DFT results

r2SCAN+rVV10 gives Nb₃S₂ (I4/mmm) a formation energy per atom of -0.9 eV/atom. r2SCAN gives anti-ThCr2Si2-type La₂BiO₂ a formation energy per atom of -2.9 eV/atom. PBEsol predicts that Cr5Si (Cmmm) has a formation energy per atom of -0.2 eV/atom. r2SCAN predicts that Ir₃Si₂ (P3̄m1) has a formation energy per atom of -0.7 eV/atom. PBEsol predicts that Nb2Se3 (P21/m) has a formation energy per atom of -0.9 eV/atom. r2SCAN+rVV10 predicts that ordered Cd₀.₅Zn₀.₅Te (P4̄m2) has a formation energy per atom of -0.5 eV/atom. r2SCAN predicts that CsCl-type DyAl has a formation energy per atom of -0.4 eV/atom. r2SCAN gives CuScSeS (C2/m) a formation energy per atom of -1.4 eV/atom. r2SCAN predicts that Te₂SeO₇ (Pmn2₁) has a formation energy per atom of -0.9 eV/atom. r2SCAN predicts that Th₂Tc₂C₃ (C2/m) has a formation energy per atom of -0.4 eV/atom. r2SCAN predicts that Li₈PtO₆ (R3̄) has a formation energy per atom of -1.8 eV/atom. r2SCAN gives LaTh₂Si₆ (I4₁/amd) a formation energy per atom of -0.6 eV/atom. r2SCAN predicts that ordered Hf₀.₅Ti₂.₅N₂ (C2/m) has a formation energy per atom of -1.6 eV/atom. r2SCAN predicts that K₆MnS₄ (P6₃mc) has a formation energy per atom of -1.3 eV/atom. HSE06 predicts that In₂SnTe (I4̄2d) has a formation energy per atom of -0.2 eV/atom. r2SCAN+rVV10 predicts that YAsO (P4/nmm) has a formation energy per atom of -2.4 eV/atom. r2SCAN+rVV10 gives Sn₅Se₆ (C2/m) a formation energy per atom of -0.4 eV/atom. r2SCAN gives MnOs₃ (P6₃/mmc) a formation energy per atom of 0.0 eV/atom. r2SCAN predicts that CoV₂Se₄ (C2/m) has a formation energy per atom of -0.8 eV/atom. vdW-DF-cx gives NdRuBr (C2/m) a formation energy per atom of -0.9 eV/atom. r2SCAN gives TiMnH4 (P4/mmm) a formation energy per atom of -0.3 eV/atom. r2SCAN predicts that Ba₄Bi₂O₉ (P1̄) has a formation energy per atom of -2.2 eV/atom. HSE06+D3 gives CuZn₂GaTe₄ (I4̄) a formation energy per atom of -0.4 eV/atom. r2SCAN gives ZrCrSi (Pnma) a formation energy per atom of -0.6 eV/atom.